Calculated properties

Calculations on orthorhombic AgMoNi2 (Pmm2, orthorhombic) with r2SCAN yield a density of 10.07 g/cc, a nearest-neighbor distance averaged over all atoms of 2.582 angstrom, a unit-cell parameter a of 2.616 angstrom, a lattice constant b of 4.399 angstrom, a lattice parameter c of 4.602 angstrom and an avg. NN distance at the Ag site (12 neighbors) of 2.666 angstrom.